Computed values

Q: What does rev-vdW-DF2 give for the decomposition of surface-bound CH₃C(CH₂)CH₃ to surface-bound CH₃C(CH)CH₃ and hydrogen adatom on Mo(110) (remark: this method missed its lab check)?
A: The transition-state energy relative to the adsorbed reactant is 0.51 eV and the apparent activation energy relative to the gas-phase reactant is -1.09 eV.